Calculated properties

crystal, case, method, remark, result
vacancy on a W site near the interface of amorphous HfO2 on monolayer WSe2, "3.2 Å into the monolayer WSe2 from interface 2, at a site bonded to 6 Se", HSE06+D3(BJ), one site in one model; the carrier is trapped on other atoms nearby; not converged with the cell's size; this method missed its lab check, "E_t − E_V (-3/-4, ML WSe2) 1.37 eV; (-3/-4) transition level below the conduction band minimum of monolayer WSe2 0.38 eV; (-3/-4) charge transition level above the a-HfO2 VBM 3.66 eV; E_C − E_t (-3/-4, a-HfO2) 1.89 eV"
V_O near the a-Al2O3/1L-WSe2 interface, "5.8 Å into the amorphous Al2O3 from interface 1, at a site bonded to 4 Al", HISS, one site in one model; a metastable level in HSE06; the same calculation in HSE06 missed its lab check, "E_t − E_V (+1/0, ML WSe2) 1.50 eV"
missing Se atom near the interface between an h-BN overlayer and monolayer WSe2, 1.6 Å into the monolayer WSe2 from interface 1, HSE06+D3(BJ), one site in one model; one charge is only metastable; includes a wider rearrangement of the stack; this method missed its lab check, "E_t − E_V (-1/-2, ML WSe2) 1.99 eV"